Computed values

HSE06 with spin-orbit coupling run on BaPbBiAsF4 (P3m1, No. 156) finished: single-axis share of the spin texture at the conduction band minimum in HSE06 = 50 %, CBM spin splitting (HSE06) = 141 meV, HSE06 band gap including spin-orbit coupling = 0.92 eV, HSE06 share of the spin texture along one axis near the VBM = 50 %, VBM spin splitting (HSE06) = 26 meV, HSE06 linear spin-splitting constant α_VBM = 0.52 eV Å
HSE06 with spin-orbit coupling run on PbGeTeS (R3m, No. 160) finished: single-axis share of the spin texture at the conduction band minimum in HSE06 = 73 %, CBM spin splitting (HSE06) = 70 meV, HSE06 band gap including spin-orbit coupling = 0.59 eV, VBM spin splitting (HSE06) = 349 meV, linear spin-splitting coefficient at the conduction band minimum (HSE06) = 1.51 eV Å, overall uniaxial spin fraction at the conduction band minimum in HSE06 = 53 %
HSE06 with spin-orbit coupling run on rhombohedral germanium(II) telluride finished: single-axis share of the spin texture at the conduction band minimum in HSE06 = 87 %, CBM spin splitting (HSE06) = 44 meV, HSE06 band gap including spin-orbit coupling = 0.61 eV, VBM spin splitting (HSE06) = 190 meV, linear spin-splitting coefficient at the conduction band minimum (HSE06) = 1.12 eV Å, overall uniaxial spin fraction at the conduction band minimum in HSE06 = 48 %; vs experiment: optical gap 0.5 eV
HSE06 with spin-orbit coupling run on ScInSb2B3N3Te6 (P3, No. 143) finished: single-axis share of the spin texture at the conduction band minimum in HSE06 = 85 %, CBM spin splitting (HSE06) = 12 meV, HSE06 band gap including spin-orbit coupling = 0.24 eV, VBM spin splitting (HSE06) = 159 meV, linear spin-splitting coefficient at the conduction band minimum (HSE06) = 0.47 eV Å, overall uniaxial spin fraction at the conduction band minimum in HSE06 = 82 %
HSE06 with spin-orbit coupling run on PbAl9P9Te2S36 (P1, No. 1) finished: single-axis share of the spin texture at the conduction band minimum in HSE06 = 100 %, CBM spin splitting (HSE06) = 387 meV, HSE06 band gap including spin-orbit coupling = 1.50 eV, HSE06 share of the spin texture along one axis near the VBM = 92 %, VBM spin splitting (HSE06) = 60 meV, HSE06 linear spin-splitting constant α_VBM = 0.40 eV Å
HSE06 with spin-orbit coupling run on PbGeTeSe (R3m) finished: single-axis share of the spin texture at the conduction band minimum in HSE06 = 67 %, CBM spin splitting (HSE06) = 110 meV, HSE06 band gap including spin-orbit coupling = 0.59 eV, HSE06 share of the spin texture along one axis near the VBM = 50 %, VBM spin splitting (HSE06) = 275 meV, HSE06 linear spin-splitting constant α_VBM = 2.44 eV Å
HSE06 with spin-orbit coupling run on TlBaPbBiAsF5 (R3m, No. 160) finished: single-axis share of the spin texture at the conduction band minimum in HSE06 = 50 %, CBM spin splitting (HSE06) = 129 meV, HSE06 band gap including spin-orbit coupling = 0.65 eV, HSE06 share of the spin texture along one axis near the VBM = 50 %, VBM spin splitting (HSE06) = 17 meV, HSE06 linear spin-splitting constant α_VBM = 0.40 eV Å
HSE06 with spin-orbit coupling run on FrPbF3 (R3m) finished: single-axis share of the spin texture at the conduction band minimum in HSE06 = 50 %, CBM spin splitting (HSE06) = 271 meV, HSE06 band gap including spin-orbit coupling = 3.23 eV, HSE06 share of the spin texture along one axis near the VBM = 50 %, VBM spin splitting (HSE06) = 31 meV, HSE06 linear spin-splitting constant α_VBM = 0.49 eV Å